| crystal | symmetry | experiment | method | result |
|---|---|---|---|---|
| Ca2CdSnCl8 | P2/m | - | r²SCAN+rVV10 shifted to the HSE06 gap | refractive index at 589 nm (at 39° from a) 1.87; refractive index at 589 nm (at 39° from c) 1.90; refractive index at 589 nm (along b) 1.93 |
| O12Rb2TcU3 | R-3m | - | r²SCAN shifted to the HSE06 gap | refractive index at 589 nm (across c) 2.15; refractive index at 589 nm (along c) 2.26 |
| CsTl2AsO4 | Imm2 | - | r²SCAN shifted to the HSE06 gap | refractive index at 589 nm (along a) 2.01; refractive index at 589 nm (along b) 2.03; refractive index at 589 nm (along c) 2.00 |
| Co2Fr6O5 | Cm | - | r²SCAN+U+rVV10 shifted to the HSE06 gap | refractive index at 589 nm (at 30° from c) 2.03; refractive index at 589 nm (along b) 2.05; refractive index at 589 nm (at 36° from a) 2.11 |
| CsGaHO10P3 | P2/c | - | r²SCAN shifted to the HSE06 gap | refractive index at 589 nm (at 46° from c) 1.55; refractive index at 589 nm (along b) 1.56; refractive index at 589 nm (at 19° from a) 1.58 |
| SmTiO3Cl | C2/m | - | r²SCAN shifted to the HSE06 gap | refractive index at 589 nm (at 42° from c) 2.04; refractive index at 589 nm (along b) 2.05; refractive index at 589 nm (at 26° from a) 2.09 |
| Cu3NbSe3Te | R3m | - | r²SCAN shifted to the HSE06 gap | refractive index at 589 nm (across c) 3.13; refractive index at 589 nm (along c) 3.24 |
| K3Nd2TmSe6 | C2/m | - | r²SCAN+rVV10 shifted to the HSE06 gap | refractive index at 589 nm (perpendicular to the ab plane) 2.31; refractive index at 589 nm (along b) 2.50; refractive index at 589 nm (along a) 2.50 |
| AlFeO3 | Pna21 | - | r²SCAN+U shifted to the HSE06 gap | refractive index at 589 nm (along a) 2.09; refractive index at 589 nm (along b) 2.06; refractive index at 589 nm (along c) 2.05 |
| LiHgSBr | Pmma | - | r²SCAN+rVV10 shifted to the HSE06 gap | refractive index at 589 nm (along a) 2.23; refractive index at 589 nm (along b) 1.96; refractive index at 589 nm (along c) 2.23 |
| CoCs2F6K | Immm | - | r²SCAN+U shifted to the HSE06 gap | refractive index at 589 nm (along a) 1.55; refractive index at 589 nm (along b) 1.55; refractive index at 589 nm (along c) 1.54 |
| Cl4KMnTl | P21/m | - | r²SCAN+U+rVV10 shifted to the HSE06 gap | refractive index at 589 nm (along b) 1.78; refractive index at 589 nm (nearly perpendicular to the bc plane) 1.81; refractive index at 589 nm (at 7° from c) 1.83 |
| Na2NpO6V | C2/m | - | r²SCAN shifted to the HSE06 gap | refractive index at 589 nm (at 57° from c) 2.34; refractive index at 589 nm (nearly perpendicular to the ac plane) 2.46; refractive index at 589 nm (at 23° from a) 2.50 |
| SrCo2V2O8 | I41cd | - | r²SCAN+U shifted to the HSE06 gap | refractive index at 589 nm (across c) 2.22; refractive index at 589 nm (along c) 2.20 |
| AgCl6KY | C2 | - | r²SCAN+rVV10 shifted to the HSE06 gap | refractive index at 589 nm (at 38° from a) 1.62; refractive index at 589 nm (at 42° from c) 1.95; refractive index at 589 nm (along b) 2.11 |
| Li3S3Y | R-3 | - | r²SCAN shifted to the HSE06 gap | refractive index at 589 nm (across c) 2.18; refractive index at 589 nm (along c) 2.21 |
| Ni(H2PO4)2·2H2O | P21/c | - | r²SCAN+U+rVV10 shifted to the HSE06 gap | refractive index at 589 nm (perpendicular to the bc plane) 1.57; refractive index at 589 nm (along b) 1.60; refractive index at 589 nm (along c) 1.61 |
| bismuth oxysulfide | I4/mmm | - | r²SCAN shifted to the HSE06 gap | refractive index at 589 nm (across c) 3.53; refractive index at 589 nm (along c) 3.10 |
| Cl8Cu2MnRb | P-1 | - | r²SCAN+U+rVV10 shifted to the HSE06 gap | refractive index at 589 nm (at 29° from a) 1.86; refractive index at 589 nm (at 21° from b) 2.18; refractive index at 589 nm (at 55° from c) 2.36 |
| Fe3Mn2O24P6Sb | R3 | - | r²SCAN+U shifted to the HSE06 gap | refractive index at 589 nm (across c) 1.77; refractive index at 589 nm (along c) 1.80 |
| lead sulfide | P21/m | PbS (Fm-3m): refractive index 4.17 (long-wavelength limit, n infinity) | r²SCAN+rVV10 shifted to the HSE06 gap | refractive index at 589 nm (along b) 3.30; refractive index at 589 nm (at 29° from a) 3.50; refractive index at 589 nm (at 30° from c) 3.64 |
| NaFeP2O7 | P21/c | - | r²SCAN+U shifted to the HSE06 gap | refractive index at 589 nm (at 7° from a) 1.71; refractive index at 589 nm (along b) 1.74; refractive index at 589 nm (nearly perpendicular to the ab plane) 1.76 |
| Rb2UO2Se2 | C2/m | - | r²SCAN shifted to the HSE06 gap+SOC | refractive index at 589 nm (at 20° from a) 1.99; refractive index at 589 nm (at 10° from c) 2.48; refractive index at 589 nm (along b) 3.03 |
| C12H6N4 | P21/c | - | r²SCAN+rVV10 shifted to the HSE06 gap | refractive index at 589 nm (at 25° from a) 1.53; refractive index at 589 nm (along b) 2.00; refractive index at 589 nm (at 23° from c) 2.27 |
| C26H34I2N6Ni | P-1 | - | r²SCAN+rVV10 shifted to the HSE06 gap | refractive index at 589 nm (at 42° from a) 1.68; refractive index at 589 nm (at 21° from b) 1.83; refractive index at 589 nm (at 34° from c) 1.89 |
| CaO7Si2Th | C2 | - | r²SCAN shifted to the HSE06 gap | refractive index at 589 nm (at 8° from c) 1.70; refractive index at 589 nm (along b) 1.74; refractive index at 589 nm (nearly perpendicular to the bc plane) 1.74 |
| Cs5F2O4Ru | Amm2 | - | r²SCAN+rVV10 shifted to the HSE06 gap | refractive index at 589 nm (along a) 1.80; refractive index at 589 nm (along b) 1.79; refractive index at 589 nm (along c) 1.77 |
| Mg5Te4S | I-4m2 | - | r²SCAN+rVV10 shifted to the HSE06 gap | refractive index at 589 nm (across c) 2.35; refractive index at 589 nm (along c) 2.38 |
| Ga5HO8 | P63mc | - | r²SCAN shifted to the HSE06 gap | refractive index at 589 nm (across c) 1.90; refractive index at 589 nm (along c) 1.87 |
| DyNaS2 | R-3m | - | r²SCAN shifted to the HSE06 gap | refractive index at 589 nm (across c) 2.35; refractive index at 589 nm (along c) 2.22 |
| Cs2Mg2BiSb | P4mm | - | r²SCAN+rVV10 shifted to the HSE06 gap | refractive index at 589 nm (across c) 3.47; refractive index at 589 nm (along c) 3.24 |
| CuH2O12Se4Sr2 | P-1 | - | r²SCAN shifted to the HSE06 gap | refractive index at 589 nm (at 47° from b) 1.69; refractive index at 589 nm (at 33° from c) 1.80; refractive index at 589 nm (at 10° from a) 1.84 |